the reaction Ru(C6H6)(chd)* → Ru(C6H6)* + chd* on Ru(10-15) precovered with 1.2 chd per nm², 1.69 nm² cell, chd: 1,3-cyclohexadiene by r²SCAN+rVV10//rev-vdW-DF2 (remark: the same calculation in rev-vdW-DF2 missed its lab check on clean surfaces' barriers; DFT didn't follow the whole path; it binds differently on the clean surface) -> transition-state energy relative to that on the clean surface, both referenced to the gas phase 0.66 eV
CH3CH(CH3)OH* → CH3C(CH3)OH* + H* reaction on toluene-precovered (1.1 toluene/nm²) Mo(110), slab area 1.75 × 10⁻¹⁴ cm² per cell by rev-vdW-DF2 (remark: this method missed its lab check on clean surfaces' barriers; the clean surface's cell may differ in width) -> transition-state energy relative to that on the clean surface, both referenced to the gas phase 0.10 eV
surface reaction HCOOH(ads) → HCOO(ads) + H(ads) on Ir(111) precovered with 1.9 ethylcyclopentadienyl groups per nm², slab area 1.61 × 10⁻¹⁴ cm² per cell by optB88-vdW//rev-vdW-DF2 (remark: the same calculation in rev-vdW-DF2 missed its lab check on clean surfaces' barriers; it binds differently on the clean surface; the clean surface's cell may differ in width) -> transition-state energy relative to that on the clean surface, both referenced to the gas phase -0.10 eV